Computed values

S substituting for Se (site 2 of 3) in Tl2GeSe3 (space group P-1) (1 in 18) was studied in PET-MAD-S 1.6 (machine-learned potential), where its substitution energy equals -0.1 eV.
Within HSE06, S substituting for Cl in a sheet of RuTlOCl4 (1 in 16) (remark: doubtful: it includes the strain energy of another functional's geometry) is found to have a substitution energy of 1.1 eV.
Li substituting for Ir in A15 V3Ir (space group Pm-3n) (1 in 8) was studied in MS-B86bl (remark: doubtful: it includes the strain energy of another functional's geometry), where its substitution energy equals 4.2 eV.
Pb substituting for Al in Nb2CuAl3 (space group R-3m) (1 in 12) was studied in LDA (remark: doubtful: it includes the strain energy of another functional's geometry), where its substitution energy equals 2.5 eV.